When a Si dangling bond (backed by two Si and one O) with added H near the interface of HfO2/SiO2 on Si(001) (d = 0.5 Å into Si, interface 4: lower Si(001)/SiO₂) is calculated with HISS (remark: one site in one model; a lower structure may be missing; the same calculation in HSE06 missed its lab check), the passivation reaction energy (negative if exothermic) exchanging atoms with H2 molecules (Fermi level at mid-gap of Si) is -1.44 eV.
We ran r2SCAN meta-GGA on an amorphous Al₂O₃/bixbyite In₂O₃(001) heterostructure containing a near-interface Al_In center with extra H (in the bixbyite In₂O₃ region, d = 3.7 Å from interface 1) (remark: one site in one model; not checked against measurements) and found that its passivation reaction energy (negative if exothermic) exchanging atoms with H2 molecules (Fermi level at mid-gap of bixbyite In2O3) is -1.28 eV.
We ran r2SCAN meta-GGA on an N dangling bond (backed by three Ga) with added H near the interface of SiO2 on the polar faces of GaN (1.1 Å inside GaN from interface 2, SiO₂/GaN on the (0001̄) N face) (remark: one site in one model; a lower structure may be missing; not checked against measurements) and found that its passivation reaction energy (negative if exothermic) exchanging atoms with H2 molecules (Fermi level at mid-gap of GaN) is -2.51 eV.
We ran HISS on magnesium on the indium site with added hydrogen near the interface of a-HfO₂ on a-In₂O₃ (within non-crystalline In₂O₃, 3.0 Å from interface no. 1) (remark: one site in one model; includes a wider rearrangement of the stack; its depth differs with its charge; not checked against measurements) and found that its passivation reaction energy (negative if exothermic) exchanging atoms with H2 molecules (Fermi level at mid-gap of amorphous In2O3) is -3.17 eV.
We ran HSE06 hybrid DFT on a Si dangling bond (backed by two Si and one O) with added H near the interface of SiO2 on Si(001) (1.3 Å into the Si from interface 1) (remark: one site in one model; a lower structure may be missing; this method missed its lab check) and found that its passivation reaction energy (negative if exothermic) exchanging atoms with H2 molecules (Fermi level at mid-gap of Si) is -1.36 eV.
When V_O with 2 added H near the a-HfO₂/a-In₃GaZn₂O₈ interface (within non-crystalline In₃GaZn₂O₈, 0.5 Å from interface no. 2) is calculated with r2SCAN meta-GGA (remark: one site in one model; the defect moves or rebonds away from this site; a lower structure may be missing; the passivant doesn't stay bonded at the defect; its depth differs with its charge; not checked against measurements), the passivation reaction energy (negative if exothermic) exchanging atoms with H2 molecules (Fermi level at mid-gap of amorphous In3GaZn2O8) is -1.33 eV.
When magnesium on the gallium site with added hydrogen near the interface of a-Al₂O₃ on a-InGa₃Zn₂O₈ (within non-crystalline InGa₃Zn₂O₈, 2.3 Å from interface no. 1) is calculated with HSE06 hybrid DFT (remark: one site in one model; not checked against measurements), the passivation reaction energy (negative if exothermic) exchanging atoms with H2 molecules (Fermi level at mid-gap of amorphous InGa3Zn2O8) is -2.34 eV.
We ran HISS on an N dangling bond (backed by two Si) with added H near the interface of SiO2 on Si3N4 (within non-crystalline Si₃N₄, 6.0 Å from interface no. 2) (remark: one site in one model; a lower structure may be missing; not checked against measurements) and found that its passivation reaction energy (negative if exothermic) exchanging atoms with H2 molecules (Fermi level at mid-gap of amorphous Si3N4) is -2.02 eV.
We ran r2SCAN+rVV10 on an O dangling bond (backed by two Al) with added H near the interface of amorphous Al2O3 on monolayer WSe2 (1.5 Å into the amorphous Al2O3 from interface 1) (remark: one site in one model; a lower structure may be missing; not checked against measurements) and found that its passivation reaction energy (negative if exothermic) exchanging atoms with H2 molecules (Fermi level at mid-gap of monolayer WSe2) is -0.40 eV.
When a dangling bond on twofold Hf-coordinated O with H added near the interface between amorphous HfO₂ and a WSe₂ monolayer (within non-crystalline HfO₂, 1.2 Å from interface no. 2) is calculated with HISS (remark: one site in one model; a lower structure may be missing; not checked against measurements), the passivation reaction energy (negative if exothermic) exchanging atoms with H2 molecules (Fermi level at mid-gap of monolayer WSe2) is -1.53 eV.
We ran r2SCAN meta-GGA on a Ge dangling bond (backed by two Si and one Ge) with added H near the interface of SiO2 on relaxed Si0.25Ge0.75(001) (1.4 angstroms inside the Si₀.₂₅Ge₀.₇₅ from interface 1) (remark: one site in one model; a lower structure may be missing; the same calculation in HSE06 missed its lab check) and found that its passivation reaction energy (negative if exothermic) exchanging atoms with H2 molecules (Fermi level at mid-gap of Si0.25Ge0.75) is -0.77 eV.
We ran r2SCAN meta-GGA on a Si dangling bond (backed by two C and one N) with added H near the interface of nitrided SiO2 on 4H-SiC(11-20) (depth 0.7 Å in 4H-SiC, interface 1) (remark: one site in one model; a lower structure may be missing; the same calculation in HSE06 missed its lab check) and found that its passivation reaction energy (negative if exothermic) exchanging atoms with H2 molecules (Fermi level at mid-gap of 4H-SiC) is -1.63 eV.
When an N dangling bond (backed by two Si) with added H near the interface of Si4O5N2 on Si(001) (3.7 Å into the amorphous Si4O5N2 from interface 2) is calculated with r2SCAN meta-GGA (remark: one site in one model; a lower structure may be missing; not checked against measurements), the passivation reaction energy (negative if exothermic) exchanging atoms with H2 molecules (Fermi level at mid-gap of Si) is -2.07 eV.
When a Zn vacancy decorated with 2 H near the a-Al₂O₃/a-InGaZn₄O₇ heterointerface (within non-crystalline InGaZn₄O₇, 2.4 Å from interface no. 1) is calculated with HISS (remark: one site in one model; includes a wider rearrangement of the stack; not checked against measurements), the passivation reaction energy (negative if exothermic) exchanging atoms with H2 molecules (Fermi level at mid-gap of amorphous InGaZn4O7) is -4.90 eV.
We ran r2SCAN meta-GGA on oxygen vacancy with incorporated hydrogen near the interface between amorphous Al₂O₃ and the amorphous InGaZnO₄ beneath it (within non-crystalline Al₂O₃, 0.6 Å from interface no. 1) (remark: one site in one model; a lower structure may be missing; the passivant doesn't stay bonded at the defect; its depth differs with its charge; not checked against measurements) and found that its passivation reaction energy (negative if exothermic) exchanging atoms with H2 molecules (Fermi level at mid-gap of amorphous InGaZnO4) is -1.39 eV.
We ran r2SCAN+rVV10 on a dangling bond on twofold Al-coordinated O with H added near the interface between amorphous Al₂O₃ and a MoS₂ monolayer (within non-crystalline Al₂O₃, 2.0 Å from interface no. 2) (remark: one site in one model; a lower structure may be missing; a lower state of another sort isn't counted; not checked against measurements) and found that its passivation reaction energy (negative if exothermic) exchanging atoms with H2 molecules (Fermi level at mid-gap of monolayer MoS2) is -2.15 eV.